First-principles data

Crystal & Space group & Theory & Volume [Å³/atom] \\
\hline
LaCu$_{3}$O$_{6}$ (lanthanum copper oxide) & P2$_{1}$/m & r2SCAN & 12.1 \\